Simulation summary

With HSE, we obtain for Ca2N2F [C2/c] (+1% (001) biaxial strain) a calculated band gap of 0.00 eV.
Calculations on Ag2SiSe3 [P21/c] with mTASK yield a calculated band gap of 1.93 eV.
Calculations on ZrHf2S2Se4 [P-3m1] with HSE yield a calculated band gap of 0.96 eV.
With HSE, we obtain for LaV2Si2C [P4/mmm] (lattice fixed to that of LaMo2Si2C) a calculated band gap of 0.00 eV.
With SCAN0, we obtain for HgTl2PbBr4 [C2/m] (-2.25% (010) biaxial strain, out-of-plane dimension fixed) a calculated band gap of 3.16 eV.
Calculations on GaGe2P [I-42d] with HSE12 yield a calculated band gap of 1.28 eV.
With HSE, we obtain for ordered AlP0.6Sb0.4 [Imm2] a calculated band gap of 0.93 eV.
With GGA-PBEsol, we obtain for Zn3AsCl2I [Pm] (lattice fixed to that of Zn3PCl2I) a calculated band gap of 1.14 eV.
With GGA-PBEsol, we obtain for TiRhCuGa [F-43m] (-2.4% (111) biaxial strain) a calculated band gap of 0.00 eV.
Calculations on In7N3As3Sb [Imm2] with r²SCAN yield a calculated band gap of 0.00 eV.
Calculations on Ba2Cu3Ga [Pmm2] with HSE yield a calculated band gap of 0.00 eV.
With r2SCANh, we obtain for KRbIn2As2O [Cm] (shear strain of +0.75% between the [010] and [100] directions) a calculated band gap of 1.71 eV.
With HISS+SOC, we obtain for SrLaAg2Ga2 [P-3m1] a calculated band gap of 0.00 eV.
Calculations on ordered Mg0.5Zn0.5O [P3m1] (+1% (0001) biaxial strain) with HSE yield a calculated band gap of 3.35 eV. As measured, Mg0.5Zn0.5O (alloy) has a band gap of 4.5 eV (film).
With r²SCAN, we obtain for LiCd2GaO4 [I-42m] (lattice fixed to that of LiZn2GaO4) a calculated band gap of 1.51 eV.
With HSE, we obtain for Ta5Cr [C2/m] (uniaxially strained by +2% along [001]) a calculated band gap of 0.00 eV.
With BEEF-vdW, we obtain for SrMg2PtPb [I4mm] a calculated band gap of 0.00 eV.
Calculations on K3Ga3S3Te2Se [P31m] with r2SCAN+D3(BJ) yield a calculated band gap of 0.00 eV.
Calculations on Ta5Pt [C2/m] (+1.5% (100) biaxial strain, out-of-plane dimension fixed) with AM05 yield a calculated band gap of 0.00 eV.
With rVV10, we obtain for ordered Si0.5Sn0.5O2 [P21/c] a calculated band gap of 2.21 eV.
Calculations on Ba2PtH4 [I4/mmm] with DFT-LDA yield a calculated band gap of 1.64 eV.
Calculations on ordered In0.5Al0.5P0.25As0.75 [Fmm2] with GGA-PBEsol yield a calculated band gap of 0.86 eV.
Calculations on barium zincate [P3121] (uniaxially strained by -1% along [1-100]) with optB88-vdW yield a calculated band gap of 2.37 eV.
With rMS-RPBEl, we obtain for TaNb5N6 [P-62m] a calculated band gap of 0.00 eV.